Calculated properties

formula & space group & method & remark & highest-frequency Γ mode without LO–TO splitting [cm⁻¹] \\
\hline
tetragonal SrNiSi & P4/nmm, tetragonal & MACE-MPA-0 (machine-learned potential) & without LO-TO splitting & 296 \\